Computed values

Mo(CH3)Cl4 adsorbed on Mo(321) by rev-vdW-DF2 (remark: some starts fell apart, so it may be short-lived) → shortest bond from adsorbate Mo to surface Mo 2.56 Å, smallest bond length between Cl of the adsorbate and Mo of the surface 2.40 Å, internal Mo-C bond length of the adsorbate 2.20 Å, internal C-H bond length of the adsorbate 1.10 Å, maximum Mo-Cl bond length within the adsorbate 2.66 Å